DFT results

[r2SCAN ΔSCF] cubic InP (F-43m), defect pair of a missing In atom and Sn at the In position (v_{In}–Sn_{In}), charge -2, atom: P with 1 Sn at 2.49 Å and 2 In at 2.56 Å, 2.3 Å from the defect (remark: such values missed their lab check, which had only other elements; one k-point can split like atoms by about 0.3 eV): P 2p core-level binding energy shift from the defect-free crystal = -0.56 eV, initial-state contribution to the P 2p core-level shift relative to the perfect crystal = -0.54 eV, screening contribution to the P 2p binding-energy shift with respect to the pristine crystal = -0.02 eV